Simulation summary

| Crystal | Symmetry | Theory | Result |
|---|---|---|---|
| Ba6 Cl3 N2 Rh1 | C2/m | r2SCAN+rVV10 | average Bader charge of Ba 1.30 e; average Bader charge of Rh -1.52 e; average Bader charge of N -1.85 e; average Bader charge of Cl -0.86 e |
| Au1 Bi1 Se2 Y4 | P2/m | r2SCAN+rVV10 | average Bader charge of Y 1.73 e; average Bader charge of Au -2.06 e; average Bader charge of Bi -1.72 e; average Bader charge of Se -1.57 e |
| Ba7 Ca2 Mn3 O20 V2 | R3̄m | r2SCAN+U | average Bader charge of Ba 1.60 e; average Bader charge of Ca 1.55 e; average Bader charge of Mn 1.95 e; average Bader charge of V 2.24 e; average Bader charge of O -1.23 e |
| Ag1 In1 Sc2 | Fm3̄m | r²SCAN | average Bader charge of Sc 1.48 e; average Bader charge of Ag -1.37 e; average Bader charge of In -1.59 e |